At the r2SCAN meta-GGA level, the Y_Al–Y_Al complex in alpha-aluminium oxide (most stable configuration of each charge state) (remark: the supercell may bias an open shell's anisotropy; not checked against measurements) shows a lowest principal value of the elastic dipole (positive if it expands the crystal) (charge -1, Fermi level at the valence band top) of 28.5 eV, a middle principal value of the elastic dipole (positive if it expands the crystal) (charge -1, Fermi level at the valence band top) of 51.9 eV and a highest principal value of the elastic dipole (positive if it expands the crystal) (charge -1, Fermi level at the valence band top) of 60.2 eV.
According to r2SCAN meta-GGA, an O atom (bonded to 3 In and 1 Zn; 2.51 Å from the defect) at an O vacancy holding one H (charge -1; as H on metal; the missing O was bonded to 1 In, 1 Ga and 2 Zn; nearest metals Zn at 1.6 Å, Ga at 1.7 Å, Zn at 2.0 Å, In at 2.6 Å and Zn at 3.2 Å) in amorphous In-Ga-Zn-O (In:Ga:Zn = 4:2:3) (remark: not checked against measurements; a learned potential made the glass; it may ionize in a larger cell; metals trap two of the electrons, and in HSE06 such forms are almost never as stable as charge +1; without the cell's charged background, about 0.2 eV higher per unit of positive charge; with the core hole its sign may differ) has an initial-state O 1s binding-energy shift (relative to its element's mean in the defect-free film) of 0.30 eV and an initial-state O 1s binding-energy shift (relative to the same atom without the defect) of 0.23 eV.
At the r2SCAN meta-GGA level, B_i in NbSi2 (niobium disilicide) (space group P6_222, hexagonal) (remark: not checked against measurements) shows a formation energy relative to that of B's most stable site (extreme Si-rich limit, where a native defect costs no energy) of 0.42 eV.
At the DD-PBE0 level, Si self-diffusion along the Σ9 (114)[1-10] symmetric tilt grain boundary in diamond-cubic Si (charge 0) (remark: not checked against measurements) shows a formation energy of the Si vacancy of 2.66 eV and a formation energy of the Si self-interstitial of 2.21 eV.
At the transition-state theory on PBEsol with r2SCAN+rVV10's prefactor level, a single indium adatom at the B-type step edge, with its triangular microfacet, on aluminum (111) (remark: the same calculation in r2SCAN+rVV10 missed its lab check on barriers; only a scale, as the barrier is under 3 kT) shows a rate per path of descending the step by a hop (400 °C) of 3.7e+10 s⁻¹.
According to optB88-vdW//rev-vdW-DF2, the step in which adsorbed cyclo[C(CH3)(SiI2)CHCHCHCH] gives up I to the Si-terminated ZrSi2(021) surface (axes c < a < b), leaving cyclo[C(CH3)(SiI)CHCHCHCH]* (remark: not checked against measurements) has a reaction energy (each species adsorbed separately) of -0.98 eV.
At the r2SCAN meta-GGA level, a vacancy on the Ga site near the interface of Al2O3 and As-terminated In0.5Ga0.5As (001) (interface 1 (Al2O3 on the upper As-terminated (001) face of In0.5Ga0.5As), 5.4 Å into In0.5Ga0.5As, bonded to 4 As) (remark: one site in one model; shallow levels aren't counted; the defect moves or rebonds away from this site) shows a stable charge across the gap of In0.5Ga0.5As of 1 e.
According to ωB97M-V/SMD//B3LYP-D4, the rupture of the Si–N linkage of Si(NHSiH3)(OH)2-NHSiH3, a molecular model of silicon nitride, by F⁻ together with NH4⁺ in aqueous medium (explicit solvation by 3 extra waters, 1 molar etchant in preassociated form, associative channel) (remark: this method missed its lab check) has a Gibbs energy of the reactant complex relative to the separated reactants (25 °C) of 20.1 kJ/mol, a Gibbs energy of the first transition state relative to the separated reactants (Si-F forms, 25 °C) of 40.3 kJ/mol, a Gibbs energy of the first intermediate relative to the separated reactants (adduct, 25 °C) of 26.0 kJ/mol, a Gibbs energy of the second transition state relative to the separated reactants (H transfer, 25 °C) of 41.6 kJ/mol, a Gibbs energy of the second intermediate relative to the separated reactants (adduct, 25 °C) of 18.1 kJ/mol and a Gibbs energy of the third transition state relative to the separated reactants (Si-N breaks, 25 °C) of 23.0 kJ/mol.
According to r2SCAN+rVV10, the reaction Si-C + HBr → Si-Br + H-C of one molecule with one Si-C bond in amorphous SiOCN with 11% H (modelled as Si40O40N18C10H14) (at one 1.84 Å bond picked as typical, with the attacked Si bonded to 1 O and 3 C, and the leaving C to 2 H and 2 Si at angles of 105°, 109° and 114° to the bond) (remark: the glass is a bond-switching model) has a zero-point correction to the energy of the molecule beside the bond before it reacts (relative to the free gas and the empty glass) of 0.04 eV and a zero-point correction to the reaction energy (from the free gas and the empty glass) of 0.18 eV.
At the G0W0 from r2SCAN + r2SCAN relaxation energies level, Pb_Al in ordered Sc0.125Al0.875N (space group Cm, monoclinic) (ordered alloy, Wyckoff position 2a, coordinated by 4 N at an average distance of 1.91 Å) (remark: spin-orbit coupling matters here, and is left out; the host's gap may be too narrow; not converged with the cell's size; not checked against measurements) shows a transition level above valence band (+1/0) of 3.31 eV and a transition level above valence band (0/-1) of 3.58 eV.
At the r2SCAN + defect scattering theory level, off-center Cl on Al's site in Al6Re (space group Cmcm) (the 8f Al site) (remark: not checked against measurements; only the initial slope, as a whole at.% may add far less; only metastable, as the same atoms are lower as a pair) shows a residual resistivity in the dilute limit (averaged over directions) of 84.3 μΩ cm per at.%, a residual resistivity in the dilute limit (along a) of 131 μΩ cm per at.%, a residual resistivity in the dilute limit (along b) of 67.0 μΩ cm per at.% and a residual resistivity in the dilute limit (along c) of 54.9 μΩ cm per at.%.
According to r2SCAN on HSE06 geometries, Pd_Al in AlN (aluminium nitride) (charge -1, spin 1, about Cs symmetry, nucleus: Al with 4 N at 1.84 to 1.90 Å, 3.17 Å from the atom with the most spin, mean of 2 alike) (remark: the isotropic part lacks core polarization) has an isotropic ²⁷Al hyperfine coupling a of -5.60 MHz and an axial ²⁷Al hyperfine coupling b (A∥ = a + 2b) of 0.35 MHz.
At the harmonic transition-state theory on rev-vdW-DF2 level, MoF6* → MoF5* + F* on Mo(321) already carrying 5.4 × 10¹⁴ CH3/cm² (cell cross-section 1.11 nm^2) (remark: this method missed its lab check on clean surfaces' barriers; may be too fast, as any rise to the separated fragments isn't counted; further bonds break past the saddle) shows a log10 of the reaction probability per collision from the gas (300 °C, if the layer doesn't block it) of 0.0.
At the LAK with a full core hole on r2SCAN geometries level, an O atom (neighbours Ga at 1.89 Å (which has 4 O), Zn at 2.00 Å (4 O), Ga at 2.03 Å (5 O), In at 2.24 Å (6 O)) in amorphous In-Ga-Zn oxide (In:Ga:Zn = 2:2:1) (defect-free, quenched sample 7, 1 eV broadening, energy scale calibrated to ZnO's measured peak) (remark: such values missed their lab check; a learned potential made the glass) shows an onset of the O K-edge absorption (where the cross-section reaches 0.25 Mb) of 532.71 eV, a centroid of the O K-edge absorption (over 528 to 548 eV) of 538.53 eV, a peak energy of the O K-edge absorption (1st of 3 peaks) of 535.5 eV, a peak energy of the O K-edge absorption (2nd of 3 peaks) of 538.5 eV and a peak energy of the O K-edge absorption (3rd of 3 peaks) of 541.8 eV.
At the DFT (PBEsol) level, grain boundary diffusion of O along the Σ5 (210)[001] symmetric tilt grain boundary in fcc Ag (remark: the same calculation in r2SCAN missed its lab check) shows an activation energy including any defect formation (along [001]) of 0.25 eV, an activation energy including any defect formation (along [1-20]) of 0.33 eV, an activation energy in the easiest direction minus the bulk's of -0.22 eV and an activation energy in the easiest direction minus the bulk's, plus the segregation energy of -1.02 eV.
At the harmonic transition-state theory on optB88-vdW//rev-vdW-DF2 level, the reaction Al(C2H5)2* → Al(C2H5)* + C2H5* on Al-terminated D023-ZrAl3(110) (remark: the same calculation in rev-vdW-DF2 missed its lab check on barriers; no saddle, as the path falls straight to the products; a reactant or product has no intact minimum) shows a log10 of the backward rate constant in s⁻¹ (300 °C, per site at unit coverages) of 11.1.